Crystal & Space group & System & Method & Remark & Result \\
\hline
Sr$_2$Zn$_4$AlSn$_3$ & No. 21 & In$_{\mathrm{Zn}}$ center (site 2 of 3), 1 in 12 & HSE06 & - & density of states within about 0.4 eV of the Fermi level 0.195 states/eV per atom \\
NbGaF$_6$ & No. 149 & Ta$_{\mathrm{Nb}}$ center, 1 in 6 & PBEsol & - & lattice constant a 5.622 Å; lattice constant c 5.451 Å; mean distance from the doped site to its 6 nearest neighbours 1.911 Å; change in volume per atom 0.173 % \\
Co$_2$AlSi$_2$ & No. 164 & Cr$_{\mathrm{Al}}$ center, 1 in 6 & r²SCAN+rVV10 & - & substitution energy 1.66 eV \\
α-BaCu$_2$S$_2$ & - & - & SevenNet-l3i5+D3(BJ) (machine-learned potential) & - & formation energy -1.03 eV/atom \\
Y$_2$SSeH$_2$ & No. 164 & (11-20) face, 5.6 Å film & optB88-vdW & - & electron affinity 3.37 eV \\
Ta$_2$Mo$_3$ & No. 139 & Re$_{\mathrm{Mo}}$ center (14-fold site), 1 in 15 & AM05 & doubtful: it includes the strain energy of another functional's geometry & substitution energy -0.33 eV \\
Fe$_{10}$Si & No. 12 & - & MACE-MPA-0 (machine-learned potential) & - & shear modulus (Hill average) 91.41 GPa; Young's modulus (Hill average) 237.5 GPa; Poisson's ratio (Hill average) 0.299; longitudinal speed of sound in a polycrystal 6.485 km/s; transverse speed of sound in a polycrystal 3.473 km/s; elastic Debye temperature 508.9 K \\
SrAu2SiSe4 & I222 & (100) surface, 13.1 Å film & PBEsol+D3 & - & ionization energy 5.54 eV \\
PtCu2 & I41/amd & (001) surface, 22.3 Å film & SevenNet-0 (machine-learned potential) & - & surface energy 1.72 J/m2 \\
L12 CrNi3 & Pm-3m & neutral Cr-on-Ni antisite, 32-atom cell & PBEsol & doubtful & mean outward shift of the defect site's first shell of neighbours 0.004 Å; largest shift of a host atom 0.033 Å \\
Ga₄TeSeS₂ & - & substitutional Sb impurity at the Se site in a sheet, site fraction 1/4 & r²SCAN+D4 & doubtful & electron affinity 5.20 eV \\
CoPt$_2$ & No. 139 & (110) face, 3.8 Å film & r2SCAN & - & mean distance to the nearest neighbour 2.547 Å; distance between the film's outermost nuclei 1.853 Å; shortest distance between two atoms 2.547 Å \\